First-principles data

Y2C electride (R-3m), +2.25% shear strain between [11-20] and [0001] by WC → electronic density of states near the Fermi level (within about 0.2 eV) 0.936 states/eV per atom, Fermi velocity averaged over the Fermi surface 2.161 10⁵ m/s
orthorhombic Co5Ni3 (No. 65) by LDA → electronic density of states near the Fermi level (within about 0.2 eV) 1.147 states/eV per atom, degree of spin polarisation around E_F -70.06 %, largest atomic spin magnetic moment 1.607 Bohr magnetons
Sn2Te (Cmcm) by r2SCAN → electronic density of states near the Fermi level (within about 0.2 eV) 0.100 states/eV per atom
monoclinic Hf5Ir (No. 12), on the lattice of Ta5Ir by HSE06 → electronic density of states near the Fermi level (within about 0.2 eV) 0.910 states/eV per atom
orthorhombic Mn4PtPdNi2 (No. 65), at 10 GPa by r2SCAN → electronic density of states near the Fermi level (within about 0.2 eV) 0.504 states/eV per atom, degree of spin polarisation around E_F -3.16 %, largest atomic spin magnetic moment 3.589 Bohr magnetons
Ni2Te (Cmcm) by optB88-vdW → electronic density of states near the Fermi level (within about 0.2 eV) 1.106 states/eV per atom
tetragonal CaAg6Pb2 (No. 123) by HSEsol+SOC (remark: doubtful: the k-mesh, or the interpolation on it, may be too coarse) → electronic density of states near the Fermi level (within about 0.2 eV) 0.317 states/eV per atom
tetragonal Sc5Pt4Mg (No. 123) by r2SCAN → electronic density of states near the Fermi level (within about 0.2 eV) 0.566 states/eV per atom
monoclinic TiSnS2Se2 (No. 12), +0.8% biaxial strain in the (100) plane by rVV10 → electronic density of states near the Fermi level (within about 0.2 eV) 0.283 states/eV per atom, E_strain 1.024 meV per atom, average in-plane stress (tensile positive) 0.833 GPa
C15 NbCr2 (Fd-3m), +1% uniaxial strain along [110] by PBEsol → electronic density of states near the Fermi level (within about 0.2 eV) 1.171 states/eV per atom, E_strain 0.659 meV per atom, σ (uniaxial, tension positive) 1.862 GPa
rhombohedral Pd2CuSn4 (No. 166), +3% biaxial strain in the (11-20) plane, other dimensions held by r2SCAN+SOC → electronic density of states near the Fermi level (within about 0.2 eV) 0.383 states/eV per atom
hexagonal Ti4SnSiC2 (No. 187), +0.5% uniaxial strain along [11-20] by PBEsol → electronic density of states near the Fermi level (within about 0.2 eV) 0.401 states/eV per atom, E_strain 0.234 meV per atom, σ (uniaxial, tension positive) 1.227 GPa
B2 IrAl (No. 221) by LDA → electronic density of states near the Fermi level (within about 0.2 eV) 0.299 states/eV per atom
orthorhombic Co4Ni5Pt (No. 38), +5.4% shear strain between [100] and [001] by SOGGA11 → electronic density of states near the Fermi level (within about 0.2 eV) 1.166 states/eV per atom, degree of spin polarisation around E_F -68.92 %, largest atomic spin magnetic moment 1.670 Bohr magnetons
rhombohedral V5C3P2 (No. 166), on the lattice of Ti5C3P2 by HSE06 → electronic density of states near the Fermi level (within about 0.2 eV) 0.454 states/eV per atom
A15 Mo3Pt (No. 223) by mBEEF → electronic density of states near the Fermi level (within about 0.2 eV) 1.004 states/eV per atom
hexagonal SrPtNi4 (No. 187) by PBEsol → electronic density of states near the Fermi level (within about 0.2 eV) 1.300 states/eV per atom, degree of spin polarisation around E_F -30.99 %, largest atomic spin magnetic moment 0.370 Bohr magnetons
tetragonal triiron aluminide (Fe3Al) (No. 139), -3% biaxial strain in the (001) plane, other dimensions held by r2SCAN → electronic density of states near the Fermi level (within about 0.2 eV) 0.753 states/eV per atom, degree of spin polarisation around E_F -47.60 %, largest atomic spin magnetic moment 2.458 Bohr magnetons; vs observed: unstrained Fe3Al (phase not stated): ordered moment 1.46 μB (for Fe, Fe_A site, simple-cubic sublattice, neutron diffraction)
orthorhombic Ti5Ga3 (No. 65) by r2SCAN → electronic density of states near the Fermi level (within about 0.2 eV) 0.850 states/eV per atom
WN (P63/mmc) by AM05 → electronic density of states near the Fermi level (within about 0.2 eV) 0.502 states/eV per atom
tetragonal molybdenum monoboride, -3% uniaxial strain along [001] by optB88-vdW → electronic density of states near the Fermi level (within about 0.2 eV) 0.335 states/eV per atom
tetragonal Sn2Zr2O (No. 123) by r2SCAN → electronic density of states near the Fermi level (within about 0.2 eV) 0.672 states/eV per atom
Ta3NbW2Co2 (Pmm2) by r2SCAN+rVV10 (remark: doubtful: a missing or small moment may come from starting with too little spin, or none) → electronic density of states near the Fermi level (within about 0.2 eV) 0.840 states/eV per atom
tetragonal SrCoCuGa2 (No. 123) by TM → electronic density of states near the Fermi level (within about 0.2 eV) 0.435 states/eV per atom
tetragonal W2FeB2 (No. 127), +1% uniaxial strain along [001] by mBEEF → electronic density of states near the Fermi level (within about 0.2 eV) 0.405 states/eV per atom, degree of spin polarisation around E_F -18.38 %, largest atomic spin magnetic moment 1.863 Bohr magnetons
monoclinic NiAl2 (No. 12), -0.75% biaxial strain in the (100) plane by LDA → electronic density of states near the Fermi level (within about 0.2 eV) 0.419 states/eV per atom, E_strain 1.125 meV per atom, average in-plane stress (tensile positive) -1.762 GPa
Ni4Cu3 (I4/mmm), -1.5% biaxial strain in the (001) plane by PBEsol → electronic density of states near the Fermi level (within about 0.2 eV) 1.177 states/eV per atom, degree of spin polarisation around E_F -63.41 %, largest atomic spin magnetic moment 0.473 Bohr magnetons, E_strain 3.507 meV per atom, average in-plane stress (tensile positive) -3.638 GPa
monoclinic NaGaHfTe4 (No. 8) by PBEsol → electronic density of states near the Fermi level (within about 0.2 eV) 0.190 states/eV per atom
rhombohedral Nb2V3Mo (No. 166), on the lattice of Nb2Cr3Mo by r2SCAN+rVV10 → electronic density of states near the Fermi level (within about 0.2 eV) 0.646 states/eV per atom
Ga5Bi2AsSb2 (I-4m2) by LDA → electronic density of states near the Fermi level (within about 0.2 eV) 0.060 states/eV per atom
rhombohedral CoAg (No. 166) by r2SCAN → electronic density of states near the Fermi level (within about 0.2 eV) 0.510 states/eV per atom, Fermi velocity averaged over the Fermi surface 5.549 10⁵ m/s, degree of spin polarisation around E_F -50.64 %, largest atomic spin magnetic moment 2.057 Bohr magnetons, local orbital moment on the most magnetic species 0.103 Bohr magnetons
monoclinic Ni2AgCu5 (No. 12), +2% biaxial strain in the (010) plane by HISS → electronic density of states near the Fermi level (within about 0.2 eV) 0.217 states/eV per atom, degree of spin polarisation around E_F -7.17 %, largest atomic spin magnetic moment 0.963 Bohr magnetons